{"compound": "hydroxylated α-Al2O3(0001) with a bridging OH density of 15.3 nm⁻²", "system": "band of the C-C stretch of CH3 bonded to C (mixed with the bend of OH bonded to two Al; twist of CH2 bonded to C and Ru; the higher in wavenumber of 2 such; one mode per cell) at the reacting site after the step Ru(dmbd)(CO)3 → Ru(dmbd)(CO)2* + CO (dmbd = 2,3-dimethylbutadiene), 1.4 nm² supercell", "method": "r2SCAN+rVV10", "remark": "the product may have lower forms", "bond length averaged over the stretching bonds [Å]": 1.499, "bond-parallel Cartesian force constant k∥ between the two bonded atoms [eV/Å²]": 20.6, "share of the assigned vibration in the band [%]": 27}
{"compound": "p(2×1)-O/Mo(110) (0.5 ML, threefold hollow)", "system": "Cl atom (in Cl4W; bonded to W; one of 2 alike) of reacted WCl5 (split into Cl4W (on Mo and O) and Cl (on Mo)), surface coverage 0.89 nm⁻²", "method": "RPBE ΔSCF on r2SCAN+rVV10 geometries", "remark": "its lab check passed, but had no case like this; other products may be lower", "BE(Cl 2p3/2) relative to the Fermi edge with single-line experimental calibration [eV]": 198.16}
{"compound": "amorphous In-Ga-Zn oxide (In:Ga:Zn = 2:3:1)", "system": "O atom (bonded to 1 In, 1 Ga and 1 Zn; 2.85 Å from the defect) at an O vacancy (charge +2; the missing O was bonded to 2 In, 1 Ga and 1 Zn; nearest metals In at 2.1 Å, Ga at 2.2 Å, In at 2.3 Å, Zn at 2.6 Å and In at 3.2 Å)", "method": "LAK on r2SCAN geometries", "remark": "such values missed their lab check; a learned potential made the glass", "electric quadrupole coupling constant C_Q of the O-17 nucleus [MHz]": 3.07}
{"compound": "amorphous In-Ga oxide (In:Ga = 1:2)", "system": "O atom (bonded to 1 In and 2 Ga; 3.29 Å from the defect) at interstitial H (charge -1; as a hydroxyl; nearest metals Ga at 2.4 Å, Ga at 2.4 Å, Ga at 2.5 Å, Ga at 2.7 Å and In at 2.9 Å)", "method": "r2SCAN", "remark": "such values missed their lab check; a learned potential made the glass; metals trap two of the electrons, and in HSE06 such forms are almost never as stable as charge +1; includes a lasting rearrangement of the glass", "electric quadrupole coupling constant C_Q of the O-17 nucleus [MHz]": 4.58, "asymmetry parameter η of the electric field gradient tensor": 0.17}
{"compound": "initially bare 4H-SiC(11-20), after adsorbing 11.2 HCl per nm²", "system": "1.07 nm² cell", "method": "r2SCAN+rVV10", "remark": "a rebuilt layer, which a real surface needn't reach; from a provisional projection", "bond-averaged ICOHP before surface treatment for the retained back bonds to silicon of a raised surface carbon atom binding 2 added H [eV]": -9.20, "average ICOHP(C–Si) after modification over the back bonds that remain intact for a lifted surface C bound to 2 added H [eV]": -7.13}
{"compound": "orthorhombic (Pca2_1) ZrO2(111) ferroelectric capacitor with Ru(0001) electrodes at zero bias", "system": "6 cation planes thick, hcp Ru strained to fit the film, abrupt single-domain model, polarization counted from cubic fluorite, with 1 O removed for each outermost cation at its top interface, polarized toward the top interface", "method": "r2SCAN+rVV10", "remark": "the same calculation in HSE06 missed its lab check", "conduction-band offset from the electrode Fermi level (P away from the interface) [eV]": 1.52, "electron barrier height for polarization directed toward the interface [eV]": 1.19, "p-type Schottky barrier with polarisation pointing away from the interface [eV]": 2.85, "hole barrier Φh at the interface with positive bound polarization charge [eV]": 3.17}
{"compound": "bare tetragonal SrTiO3(001), SrO-ended", "system": "ordered monolayer of the amine C6H7N (R-NH2 → RNH2*, R = phenyl)", "method": "r2SCAN+rVV10 on rev-vdW-DF2 geometries", "remark": "this kind of calculation missed its lab check; at one density or more, protons moved, so the layer isn't quite the equation's product", "surface density that minimises the energy per adsorbed molecule (2.2, 3.3 and 4.95 compared) [molecules/nm²]": 2.20}
{"compound": "HfZrO4", "space_group": "Pc", "system": "N on O's site next to Ti on Hf's site, polar orthorhombic phase, Hf and Zr in alternate (001) planes, charge 0, spin 1/2, on the O site with 2 Hf and 1 Zr at a mean 2.11 Å, about C1 symmetry, nucleus: O with 1 Hf at 2.10 Å, 2 Zr at 2.10 to 2.23 Å and 1 Ti at 2.32 Å, 2.69 Å from the atom with the most spin", "method": "r2SCAN on HSE06 geometries", "remark": "this charge is never the stable one; in a test radical the isotropic part was over 25% off the all-electron value", "¹⁷O A_iso [MHz]": -20.5, "A_dip(¹⁷O) (A∥ = A_iso + 2A_dip) [MHz]": -6.58}
{"compound": "intact Zr–O bond near the interface of monoclinic-phase ZrO2(001) on amorphous SiO2", "system": "0.3 Å into the monoclinic ZrO2 from interface 1, total charge 0, reaction: Zr-O + H2 → Zr-H + H-O", "method": "RPBE + transition-state theory with a kT/h prefactor", "remark": "one path at one site in one model; not checked against measurements", "log10(k_forward [s⁻¹]), ZPE included, at 125 °C": -8.8, "log10(k_forward [s⁻¹]), ZPE included, at 400 °C": 0.3, "log10 kr (s⁻¹, ZPE-corrected, T = 125 °C)": 7.4, "log10 kr (s⁻¹, ZPE-corrected, T = 400 °C)": 9.9}
{"compound": "a-InGaZnO (In:Ga:Zn = 4:1:1)", "system": "O atom (bonded to 3 In and 1 Ga; to 3 In without the defect; 3.83 Å from the defect) at interstitial H (charge -1; as a hydroxyl; nearest metals In at 2.5 Å, In at 2.7 Å, In at 2.8 Å, In at 3.2 Å and In at 3.3 Å)", "method": "HSE06 on r2SCAN geometries", "remark": "such values missed their lab check; a learned potential made the glass; metals trap two of the electrons, and in HSE06 such forms are almost never as stable as charge +1; includes a lasting rearrangement of the glass", "electric quadrupole coupling constant C_Q of the O-17 nucleus [MHz]": 3.09}
{"compound": "MgO", "system": "Ga_Mg–Sc_Mg center, charge +1, spin 1/2, about C2v symmetry, nucleus: Mg with 6 O at 2.07 to 2.11 Å, 4.24 Å from the atom with the most spin, mean of 2 alike", "method": "HSE06", "remark": "this charge is never the stable one", "e²qQ/h for ²⁵Mg [MHz]": -1.78, "ηQ": 0.04, "Voronoi spin population of the atom [electrons]": 0.009, "s-orbital spin population in the atom's PAW sphere [electrons]": 0.003, "PAW-sphere p spin population of the atom [electrons]": 0.002, "atomic d spin population ρd (PAW sphere) [electrons]": 0.001}
{"compound": "Si(111), with one F on each top Si atom", "system": "etch step (*Si)2SiF2 + Cl(g) → (*Si)SiClF2 + *Si• (Cl• breaking the Si-Si back bond; once the site has reacted with 1 F2), 1.15 nm² cell", "method": "r2SCAN+rVV10", "remark": "an adsorbed atom starts beneath the surface; its electronic state is in doubt", "length of the Si–Cl bond formed in the reaction, in the product geometry [Å]": 2.02}
{"compound": "a-InGaZnO (In:Ga:Zn = 1:2:1)", "system": "Zn atom (bonded to 4 O; to 6 O without the defect; 2.67 Å from the defect) at an O vacancy holding two H (charge +2; as one H on metal and a hydroxyl; the missing O was bonded to 2 Ga and 1 Zn; nearest metals Ga at 1.6 Å, Zn at 2.7 Å, Ga at 2.8 Å, Ga at 2.8 Å and Ga at 3.1 Å)", "method": "r2SCAN", "remark": "such values missed their lab check; a learned potential made the glass", "⁶⁷Zn NMR quadrupolar coupling parameter C_Q [MHz]": -14.7, "asymmetry parameter η of the electric field gradient tensor": 0.26}
{"compound": "atomic N adsorbed on TiN(111), with a full layer of F in the places of the next N", "system": "coverage of 1.08 nm⁻²", "method": "rev-vdW-DF2", "remark": "not checked against measurements; an idealized termination; a bond of the surface opens", "energy of adsorption, negative when adsorption is favorable [eV]": -5.38, "E(adsorbate/surface) − E(surface) − ½E(N2) [eV]": -0.22}
{"compound": "amorphous Ga-Zn oxide (Ga:Zn = 1:5)", "system": "Zn atom (bonded to 4 O; 3.18 Å from the defect) at interstitial H (charge -1; as H on metal; nearest metals Zn at 1.7 Å, Ga at 1.8 Å, Zn at 2.2 Å, Zn at 3.0 Å and Zn at 3.1 Å)", "method": "r2SCAN", "remark": "such values missed their lab check; a learned potential made the glass; usually not the lowest form at this charge", "⁶⁷Zn NMR quadrupolar coupling parameter C_Q [MHz]": 18.7, "asymmetry parameter η of the electric field gradient tensor": 0.59}
{"compound": "Rh(111) (clean surface)", "system": "ordered monolayer of the phosphonic acid C8H19O3P (R-PO(OH)2 → RPO3H* + ½ H2, R = octyl), packing density 4.6 molecules/nm², 2 per supercell", "method": "rev-vdW-DF2", "number of gauche dihedrals in the tail chains [per cell]": 0, "average number of bonds anchoring the adsorbate to the surface [per molecule]": 2, "average O(molecule)–Rh(surface) bond distance [Å]": 2.12}
{"compound": "a-InGaZnO (In:Ga:Zn = 2:1:3)", "system": "O atom (bonded to 2 In and 2 Zn; 3.14 Å from the defect) at an O vacancy holding one H (charge +1; as H on metal; the missing O was bonded to 1 Ga and 3 Zn; nearest metals Zn at 1.8 Å, Zn at 2.0 Å, Zn at 2.3 Å, Ga at 2.9 Å and Zn at 3.4 Å)", "method": "r2SCAN", "remark": "not checked against measurements; a learned potential made the glass; without the cell's charged background, about 0.2 eV higher per unit of positive charge; with the core hole its sign may differ", "initial-state O 1s core-level binding energy shift relative to the O average in the defect-free film [eV]": 0.17, "initial-state O 1s core-level binding energy shift relative to the same atom in the defect-free structure [eV]": 0.08}
{"compound": "monoclinic-phase HfO2(001) capacitor with TaC(001) electrodes", "system": "C atom (bonded to 6 Ta at 2.18 to 2.24 Å; 3.1 Å from the defect's centre; 2.2 Å into the electrode from the electrode's outer plane) at a C vacancy (4.4 Å into the electrode from the electrode's outer plane) in a stack", "method": "r2SCAN ΔSCF", "remark": "atoms' shifts narrowly missed their lab check; one small model of the interface; the stack has a lower, rebuilt form", "C 1s XPS peak position in binding energy (EF = 0, calibrated to one measured peak) [eV]": 283.29, "C 1s XPS peak shift on the binding-energy scale, measured from the mean position inside the defect-free electrode [eV]": 0.29}
{"compound": "GaSb", "space_group": "F-43m", "system": "in compression along [110], other stresses relaxed", "method": "RPBE", "remark": "not checked against measurements", "compressive σ_ideal (Cauchy stress, first peak) [GPa]": 11.8, "nominal compressive strain at the stress maximum [%]": 15}
{"compound": "intermediate in the aqueous cleavage of the Sn-O bond of Sn(CH3)(OH)2-OSn(OH)2CH3 (a cluster model of a tin-oxo resist) by HO2⁻ (keeping its O-O bond)", "system": "3 further explicit waters, etchant at 1 mol/L, a path on which the metal first binds the new group; at this point: with the bond whole and a new group other than water on the metal", "method": "ωB97M-V/SMD//B3LYP-D4", "Sn–O(leaving group) Wiberg bond index": 0.49, "IAO charge on the central Sn atom [e]": 1.83, "IAO atomic charge on the departing O atom [e]": -0.88}
{"compound": "C", "space_group": "Fd-3m, no. 227", "system": "Ca_C, electrically neutral", "method": "PBEsol (partly with r2SCAN force constants) + T-matrix", "remark": "not checked against measurements; rough, as its electronic state depends on the k-points; the force constants are rough; sensitive to a small gap between the defect's levels", "f_res,min from the phonon scattering phase shifts, sharp or broad resonance [THz]": 4.8}
{"compound": "alpha-cristobalite SiO2 (101) surface carrying 4.9 × 10¹⁴ single silanols/cm²", "system": "band of the bend of OH bonded to Si (mixed with the Si-O stretch of OH bonded to Si; motion of the slab's own bonds; 5 modes per cell) at the reacting site after the step O-SiMe3* + BCl3 → O-BCl2* + SiMe3Cl (earlier: SiMe3(NMe2) binds at O-H and loses NMe2 as HNMe2), 1.6 nm² supercell", "method": "r2SCAN+rVV10", "remark": "such values missed their lab check in r2SCAN+rVV10; the product may have lower forms", "intensity-weighted centroid of the harmonic frequencies [cm^-1]": 879}
{"compound": "amorphous Al2O3 on β-Ga2O3(-201)", "system": "Al atom (bonded to 3 O at 1.75 to 1.77 Å and 1 H at 1.75 Å; bonded to the added H; 0.5 Å into the amorphous Al2O3 from the interface) at an O vacancy with added H (charge +1; 0.9 Å into the amorphous Al2O3 from the interface) in a stack", "method": "HSE06", "remark": "one small model of the interface; the glass has partly ordered", "q_IAO(Al) in the ground state [e]": 1.27}
{"compound": "a-InGaZnO (In:Ga:Zn = 5:1:6)", "system": "O atom (bonded to 2 In and 2 Zn; 3.67 Å from the defect) at interstitial H (charge -1; as a hydroxyl; nearest metals Zn at 2.3 Å, Zn at 2.4 Å, Zn at 2.5 Å, In at 2.9 Å and Zn at 2.9 Å)", "method": "r2SCAN", "remark": "such values missed their lab check; a learned potential made the glass; it may ionize in a larger cell; metals trap two of the electrons, and in HSE06 such forms are almost never as stable as charge +1; includes a lasting rearrangement of the glass", "electric quadrupole coupling constant C_Q of the O-17 nucleus [MHz]": -1.67, "asymmetry parameter η of the electric field gradient tensor": 0.59}
{"compound": "HfSiO4", "space_group": "I41/amd", "system": "Ti on Hf's site, charge +1, spin 1/2, about C1 symmetry, nucleus: O with 1 Si at 1.61 Å and 2 Hf at 2.11 to 2.26 Å, 2.62 Å from the atom with the most spin", "method": "HSE06", "¹⁷O A_iso [MHz]": -1.61, "A_dip(¹⁷O) (A∥ = A_iso + 2A_dip) [MHz]": -5.79, "oxygen-17 quadrupole coupling constant (QCC) [MHz]": -2.57, "ηQ": 0.70, "Voronoi spin population of the atom [electrons]": 0.030, "PAW-sphere p spin population of the atom [electrons]": 0.028}
{"compound": "CH3O(ads) → HCHO(ads) + H(ads) on Al-terminated Ni2Al3(10-11)", "method": "rev-vdW-DF2", "remark": "the saddle is mainly another motion than the bond's breaking", "dTS(C-H), breaking bond [Å]": 2.89, "magnitude of the TS imaginary frequency with the slab atoms held fixed [cm^-1]": 79, "net Bader charge of the adsorbate at the transition state [e]": -1.24, "ΔZPE‡ (forward) [eV]": -0.19}
{"compound": "Pca2₁ Hf0.5Zr0.5O2 with La on 12.5% and Mo on 6.25% of the cation sites", "system": "fully relaxed (zero stress), one Hf13Zr13La4Mo2O64 SQS realization, single ferroelectric domain, Voigt axes 1 ∥ long lattice vector and 3 ∥ P counted from fluorite", "method": "r2SCAN+rVV10", "remark": "not checked against measurements", "piezoelectric tensor component e33 [C m⁻²]": -1.90, "piezoelectric tensor component e31 [C m⁻²]": -2.20, "piezoelectric tensor component e32 [C m⁻²]": -1.37, "piezoelectric tensor component e15 [C m⁻²]": -0.18, "piezoelectric tensor component e24 [C m⁻²]": 0.71}
{"compound": "transition state in the aqueous oxidation of the Si-H bond of SiH2(CH3)-H (a cluster model of hydrogen-rich SiC or SiCO) by H2O2", "system": "3 further explicit waters, etchant at 1 mol/L, one-step oxidation; at this point: Si-O forms, H-O forms, Si-H breaks and O-O breaks", "method": "B3LYP-D4/C-PCM", "Si–H distance to the leaving group [Å]": 1.555, "absolute value of the imaginary frequency [cm^-1]": 614, "interatomic distance r(Si-O) for the developing bond [Å]": 1.887, "entering group–reaction centre–leaving group angle [degrees]": 62}
{"compound": "hydroxylated wurtzite ZnO(0001), with 5.6 bridging OH per nm²", "system": "C atom (in C9H17N2Zr; bonded to H, 2 C and Zr; one of 5 alike) of the adsorbed product of the step O-H* + ZrCp(NMe2)3 → O-Zr(C5H5)(NMe2)2* + HNMe2, coverage 0.92 per nm²", "method": "r2SCAN ΔSCF on r2SCAN+rVV10 geometries", "remark": "not checked against measurements; the slab has an unscreened polarization field; the product may have lower forms", "C 1s core-level shift (CLS) vs. C bonded to H, 2 C and Zr in gas-phase ZrCp(NMe2)3 [eV]": -2.15, "initial-state part of the C 1s shift (relative to C bonded to H, 2 C and Zr in gaseous ZrCp(NMe2)3) [eV]": -1.33, "final-state (screening) part of the C 1s shift (relative to C bonded to H, 2 C and Zr in gaseous ZrCp(NMe2)3) [eV]": -0.82}
{"compound": "inward migration of oxygen at the Ni/Si-terminated (010) surface of NiSi", "system": "b < a < c setting, least strongly bound atom of a 5.2 nm⁻² O adlayer (3/cell), the rest staying adsorbed, lowest-energy site ≤ 2.15 Å deep → lowest-energy site 2.15–4.3 Å deep", "method": "rev-vdW-DF2", "remark": "not checked against measurements; a whole plane shifted sideways, so it may depend on the slab's size; metastable, as a structure with a displaced host atom lies lower; the saddle leads to a state with a displaced host atom; not the effective barrier, as the route passes a lower minimum that would trap the atom", "energy of the saddle point relative to the starting site, without zero-point energy [eV]": 1.76}
{"compound": "a-InGaZnO (In:Ga:Zn = 1:3:2)", "system": "O atom (of a hydroxyl; neighbours Ga at 1.88 Å (which has 4 O), In at 2.14 Å (5 O); H at 1.007 Å; 1.01 Å from the defect) at interstitial H (charge +1; as a hydroxyl; nearest metals Ga at 2.4 Å, In at 2.7 Å, In at 2.7 Å, Ga at 3.0 Å and Zn at 3.3 Å), broadened by 1 eV, energy scale aligned to the experimental peak of ZnO", "method": "r2SCAN with a full core hole", "remark": "not checked against measurements; a learned potential made the glass", "O K-edge XAS peak cross-section (1st of 3 peaks) [Mb]": 0.69, "peak absorption cross section at the oxygen K edge (2nd peak out of 3) [Mb]": 0.97, "oxygen K-edge X-ray absorption cross section at peak 3 of 3 [Mb]": 1.54}
{"compound": "Pt segregant at the Ti-terminated Mo(110)/TiN(111) coincidence interface", "system": "1 solute per 0.98 nm², 14:13 surface unit cell match, twist angle 0.8°, TiN strain 0.2% and -2.7%", "method": "r2SCAN", "remark": "not checked against measurements; an idealized interface, with no sites tried inside the TiN", "free-surface segregation energy of a substitutional solute in molybdenum, segregated to the Mo fracture surface (negative if bound) [eV]": -1.29}